DFT results

[HSE06 (relaxed in HSE06)] one N atom replacing one O atom in amorphous Ga-Zn oxide (Ga:Zn atomic ratio 5:1) (remark: a learned potential made the glass; not checked against measurements, and a related check on crystals missed): standard deviation over sites of the effective correlation energy U = 0.49 eV